Simulation summary

amorphous oxide with a metal composition of In:Ga:Zn = 1:3:2, Ga atom (bonded to 5 O; to 6 O without the defect; 3.88 Å from the defect) at interstitial H (charge -1; as a hydroxyl; nearest metals Ga at 2.4 Å, Zn at 2.7 Å, Ga at 2.9 Å, In at 3.1 Å and In at 3.2 Å) by r2SCAN meta-GGA (remark: such values missed their lab check; a learned potential made the glass; metals trap two of the electrons, and in HSE06 such forms are almost never as stable as charge +1; includes a lasting rearrangement of the glass) → ⁷¹Ga quadrupolar coupling constant C_Q 16.0 MHz, quadrupolar asymmetry parameter η_Q 0.69
a-InGaZnO4 (cooling rate 3 K/ps), O atom (bonded to 2 In, 1 Ga and 1 Zn at 1.91 to 2.29 Å), defect-free, quenched sample 5 by r²SCAN with semicore states (remark: such values missed their lab check; a learned potential made the glass) → ¹⁷O quadrupole coupling C_Q (eQV_zz/h) -3.58 MHz
the reaction CH2C(C)CCHCHC(C)CCHO* → CCHCHC(C)CCHO* + CH2CC* on Ru(0001) by rev-vdW-DF2 (remark: this method missed its lab check) → E_TS − E_IS, with the adsorbed reactant as initial state 0.75 eV
orthorhombic Ru2Si (space group Pnma), free-standing (010) nanofilm (thickness 0.4 nm), 2 atomic layers, 300 K, current along [100] by PBEsol on rescaled r²SCAN geometries (remark: not checked against measurements; very sensitive to the Fermi level) → conductance per unit width in the ballistic limit (Fermi energy shifted by -0.2 eV) 4.90 G₀/nm, conductance per unit width in the ballistic limit (Fermi energy shifted by -0.1 eV) 3.67 G₀/nm, conductance per unit width in the ballistic limit (Fermi energy shifted by +0.1 eV) 4.13 G₀/nm, conductance per unit width in the ballistic limit (Fermi energy shifted by +0.2 eV) 5.47 G₀/nm
zinc-blende InAs, Pt_{i} by r²SCAN+rVV10 → Bader charge of the Pt atom in charge state +1 -0.57 e, Bader charge of the Pt atom in charge state 0 -0.63 e
gas-phase reaction HfCl4 + B(OH)(OSiH3)2 → Hf(OB(OSiH3)2)Cl3 + HCl, second reactant: a molecular model of boron's hydroxyl; surface modeled: silica by transition-state theory with Eckart tunneling on r²SCAN-D4//ωB97X-D3(BJ) (remark: not checked against measurements; another of the model's groups binds in the highest saddle, which may lie too low) → log10 rate constant (cm3 molecule-1 s-1, 100 °C, high-P limit) -15.1, log10 rate constant (cm3 molecule-1 s-1, 200 °C, high-P limit) -15.1, log10 rate constant (cm3 molecule-1 s-1, 300 °C, high-P limit) -15.2, log10 rate constant (cm3 molecule-1 s-1, 400 °C, high-P limit) -15.2
bare molybdenum(110), MoCl5 adsorbed on a full inhibitor layer of 2,2,6,6-tetramethyl-3,5-heptanedione (enol) (bound by Hthd → C11H19O2* + ½ H2; 1.3 per nm²), less one molecule per cell,, 1.54 nm² cell by transition-state theory on rev-vdW-DF2//r²SCAN+rVV10 (remark: not checked against measurements; its electronic state is in doubt; with estimated vibrations) → Arrhenius E_a for molecular desorption at 400 °C 6.59 eV, lg(k_des/s⁻¹), molecular desorption, T = 250 °C -45.4, lg(k_des/s⁻¹), molecular desorption, T = 400 °C -31.3, lg(k_des/s⁻¹), molecular desorption, T = 550 °C -22.3
c-BN, (V_{B}–V_{N}) defect complex, charge +2, spin 1, about C3v symmetry, nucleus: B with 4 N at 1.53 to 1.58 Å, 1.53 Å from the atom with the most spin, mean of 3 alike by r²SCAN on HSE06 geometries (remark: the sign means little, as η is near 1) → ¹¹B quadrupolar coupling constant C_Q 0.32 MHz
amorphous Ga-Zn oxide (Ga:Zn = 5:1), O atom (bonded to 3 Ga; 2.76 Å from the defect) at interstitial H (charge -1; as H on metal; nearest metals Ga at 1.6 Å, Ga at 2.5 Å, Ga at 2.8 Å, Ga at 3.0 Å and Ga at 3.3 Å) by r2SCAN meta-GGA (remark: not checked against measurements; a learned potential made the glass; usually not the lowest form at this charge; without the cell's charged background, about 0.2 eV higher per unit of positive charge; with the core hole its sign may differ) → O 1s XPS binding energy shift (initial-state approximation) referenced to the mean of all O sites in the defect-free film -0.32 eV, initial-state contribution to the O 1s binding energy shift, referenced to the same atom with no defect present 0.15 eV
SiH2N(C(CH3)(NCH(CH3)2))(CH(CH3)2)/NiSi2(111) (Si-terminated) by r²SCAN+rVV10//rev-vdW-DF2 (remark: the same calculation in rev-vdW-DF2 missed its lab check) → ΔE_form (ref. CH4(g), NH3(g), SiH4(g), H2(g)) 5.71 eV
wurtzite AlN with Ca on 12.5% of the cation sites and Hf on 12.5% of the cation sites, stress-free, one quasi-random Al36Ca6Hf6N48 cell, single domain by r2SCAN meta-GGA (remark: not checked against measurements) → C11 300 GPa, C12 136 GPa, C13 115 GPa, C33 244 GPa, C44 94 GPa
yttrium-doped wurtzite Al0.67Sc0.33N (16.7% of cation sites), (0001) film at 0% biaxial strain, one quasi-random Al24Sc16Y8N48 cell, single domain by r²SCAN+rVV10 (remark: this method missed its lab check) → piezoelectric modulus d33,f of a laterally clamped film along the surface normal 17.49 pm/V
EtCp adsorbed on Al/Ir-terminated IrAl(110) by rev-vdW-DF2 (remark: this method missed its lab check) → ΔE_f [CH4(g)/H2(g) reference] 5.65 eV
cubic Ta (space group Im-3m), diffusion of the Sn_{Ta}-V_{Ta} complex, path: the lowest for long-range travel by r2SCAN meta-GGA (remark: a rival form or path lies close; the same calculation in PBEsol missed its lab check) → minimum eigenvalue of ΔP_ij = P_ij(saddle) − ⟨P_ij(ground state)⟩, averaged over orientations, P being the elastic dipole tensor (positive for expansion) -3.7 eV, second-largest eigenvalue of the migration dipole tensor P_sad − ⟨P_gs⟩, ground state averaged over its orientations, positive sign for dilation 2.4 eV, highest principal value of the activation elastic dipole tensor (saddle point minus orientation-averaged ground state, positive for expansion) 2.5 eV
amorphous oxide with a metal composition of In:Ga:Zn = 2:3:1, Ga atom (bonded to 5 O; 2.96 Å from the defect) at interstitial H (charge -1; as a hydroxyl; nearest metals Ga at 2.5 Å, In at 2.5 Å, Ga at 2.6 Å, Ga at 3.0 Å and Ga at 3.0 Å) by r2SCAN meta-GGA (remark: such values missed their lab check; a learned potential made the glass; it may ionize in a larger cell; metals trap two of the electrons, and in HSE06 such forms are almost never as stable as charge +1) → ⁷¹Ga quadrupolar coupling constant C_Q 9.3 MHz, quadrupolar asymmetry parameter η_Q 0.61
bare RuAl(110) surface, surface Ru atom (bonded to 6 Al and 4 Ru, and to N of the adsorbate; 0.2 Å above the adsorbate-free surface's top heavy atom) beside reacted N2O (split into N2 (on Ru) and O (on Al and Ru)), coverage 1.00 per nm² by r²SCAN on r²SCAN+rVV10 geometries (remark: other products may be lower) → ground-state q_Bader(Ru) -1.51 e, net Bader charge of the core-ionized ruthenium atom, core-hole charge included -1.40 e
anatase TiO2:La (2 La replacing Ti, 1 O vacancy, 12-formula-unit cell), lowest arrangement found, stress-free, space group P1, the ideal anatase cell's axes a ≤ b by r²SCAN+rVV10 (remark: not checked against measurements; the anatase cell is partly reconstructed; includes local shifts around the defects) → mean Ti polar displacement along the a axis 0.037 Å, average polar displacement of Ti along b 0.032 Å, average c-axis polar displacement of titanium atoms 0.010 Å, polarization P from ionic displacements and formal charges 13.3 μC/cm²
bare monoclinic HfO2(-111), ordered monolayer of the carboxylic acid C3H6O2 (R-COOH → RCOO* + H*, R = ethyl, H* on a surface anion), 2.29 molecules per nm², 1 per cell by r²SCAN+rVV10 on rev-vdW-DF2 geometries (remark: this kind of calculation missed its lab check; such changes were mostly too negative) → work function change upon coating (vacuum level shift, no band bending) -1.43 eV
reaction TeBr2(g) + e⁻ → TeBr⁺(g) + Br⁻(g) + e⁻ by ωB97M-V//ωB97X-D3(BJ) (remark: not checked against measurements) → E_th (thermochemical, 0 K) 7.42 eV
bare copper(111), reaction Hf(OiPr)4 → Hf(OiPr)3* + OiPr* (Hf(OiPr)4 = tetraisopropoxohafnium), 1.48 nm² cell by rev-vdW-DF2//r²SCAN+rVV10 (remark: not checked against measurements) → ΔE_rxn (separated reactants → adsorbed products) -1.09 eV
AlH3I* -> AlH3* + I* on γ-TiAl(110) with Al termination by harmonic transition-state theory on RPBE//rev-vdW-DF2 (remark: a bond is so stretched that an adsorbate may be little more than its pieces) → log10(k_1/s⁻¹), forward step, T = 200 °C 6.5, log10(k_1/s⁻¹), forward step, T = 300 °C 7.7, log10(k_1/s⁻¹), forward step, T = 400 °C 8.4
amorphous SiO2 surface with 4.1 OH nm⁻², etch step (*O)3Si(OH) + HCl(g) → (*O)2SiCl(OH) + *OH (HCl breaking the Si-O back bond), at a site where one Si atom starts bonded to O at 1.59, O at 1.61, O at 1.64, O at 1.65 Å, 1.45 nm² cell by ωB97M-V//r²SCAN+rVV10 (remark: r2SCAN+rVV10 missed its lab check on barriers; one patch of a glass that a learned potential made; one site of one small amorphous model; the surface is metastable, as it has a lower form) → intrinsic activation energy (relative to the adsorbed reactant) 1.22 eV, transition state energy with respect to the separated reactants 0.81 eV, E_b,rev 0.27 eV
hydroxyl-terminated α-Al2O3(0001) (15.3 μ-OH/nm²), band of the Si-O stretch of O bonded to two Al and Si (mixed with the skeletal bend at Si bonded to three C and O; one mode per cell) at the reacting site after the step O-H* + SiMe3(NMe2) → O-SiMe3* + HNMe2, 1.4 nm² cell by DFT (PBEsol) (remark: such values missed their lab check in r2SCAN+rVV10; the product may have lower forms) → harmonic frequency 883 cm-1
amorphous Ga2O3 (a-Ga2O3), O atom (bonded to 3 Ga; 2.37 Å from the defect) at an O vacancy holding two H (charge 0; as two H on metals; the missing O was bonded to 4 Ga; nearest metals Ga at 1.8 Å, Ga at 2.1 Å, Ga at 2.2 Å, Ga at 2.3 Å and Ga at 3.2 Å) by r2SCAN meta-GGA (remark: such values missed their lab check; a learned potential made the glass) → ¹⁷O quadrupole coupling C_Q (eQV_zz/h) 4.52 MHz, quadrupolar asymmetry parameter η_Q 0.43